First-principles data

With CCSD(T)//ωB97X-D3(BJ), we obtain for the gas-phase dissociative electron attachment e⁻ + 1-C4H8 → C2H5⁻ + C2H3 (parent molecule: 1-butene) (remark: not checked against measurements) a 0 K thermochemical limit for the reaction of 4.44 eV.